Simulation summary

| Crystal | System | Functional | Remark | Result |
|---|---|---|---|---|
| underdense amorphous InGaZnO₄ of density 5.24 g/cm³ | Zn atom (neighbours O at 1.88, 1.90 and 1.91 Å; nearest metal Zn at 2.79 Å; 2.65 Å from the defect) at an O vacancy (charge +2; the missing O was bonded to 1 In, 1 Ga and 1 Zn; nearest metals In at 2.2 Å, Zn at 2.7 Å, Ga at 2.8 Å, Zn at 3.0 Å and Zn at 3.2 Å) | r2SCAN | such values missed their lab check; a learned potential made the glass | ⁶⁷Zn quadrupole coupling constant (C_Q) 48.8 MHz; η (EFG) 0.20 |
| amorphous SiO₂ surface bearing 4.1 OH groups per nm² | RuO4 adsorbed on a full inhibitor layer of 1,2,4-triazole (bound by triazole + OH* → C2H2N3* + H2O; 3.4 per nm²), 1.45 nm² cell, gas at 10 Pa | transition-state theory on optB88-vdW//r2SCAN+rVV10 | not checked against measurements; one patch of a glass that a learned potential made; the slab has a lower form; with estimated vibrations | base-10 logarithm of the equilibrium fractional coverage of the intact adsorbate at 250 °C, without reactions -7.1 |